Computed values

[LDA] 3-layer stack of InSe in AbbA BccB AbbA stacking, stacking listed bottom to top, anions in uppercase, symmetric dual-gate doping, electronic temperature 300 K, fixed atomic positions (remark: not checked against measurements): layer-resolved carrier fraction (layer 1 from the bottom, ne = 1×10¹³ cm⁻²) = 0.32, layer-resolved carrier fraction (layer 2 from the bottom, ne = 1×10¹³ cm⁻²) = 0.37, layer-resolved carrier fraction (layer 3 from the bottom, ne = 1×10¹³ cm⁻²) = 0.32, layer-resolved carrier fraction (layer 1 from the bottom, ne = 3×10¹³ cm⁻²) = 0.32, layer-resolved carrier fraction (layer 2 from the bottom, ne = 3×10¹³ cm⁻²) = 0.35, layer-resolved carrier fraction (layer 3 from the bottom, ne = 3×10¹³ cm⁻²) = 0.32